HSE06-D3(BJ)//r2SCAN+rVV10 predicts that the etch step F(g) → F (on its neighbour Ge), with none of the surface's bonds parted (the first reaction of F• near the Ge-Ge back bond of (*Ge)GeF3; once the site has reacted with 2 F2) on Si0.5Ge0.5(100)-(2×1), with one F on each dimer atom (1.22 nm² cell) (remark: this method missed its lab check on barriers; a barrierless path may exist; a lower path may exist; another bond may react more easily; its electronic state is in doubt; one random arrangement of the alloy; semilocal DFT tends to lower or remove radicals' barriers; the etchant has already bound at the start; the saddle may be that of another motion) has an activation energy referenced to the starting configuration of the path of 0.89 eV and an energy of the TS referenced to the separated reactants of -2.32 eV.